## α-Bi2Se3, hafnium replacing bismuth
r²SCAN+rVV10 results
distance between Hf and its nearest neighbor Se in the +1 charge state: 2.67 Å
displacement of Hf from the lattice site in charge state +1: 0.18 Å